First-principles data

[hybrid DFT (HSE06)] LiSc2Ti2N5 [No. 76]: formation energy from the elements = -1.72 eV atom⁻¹
[r²SCAN+U+rVV10] Na2Co5O10 [No. 12]: formation energy from the elements = -1.21 eV atom⁻¹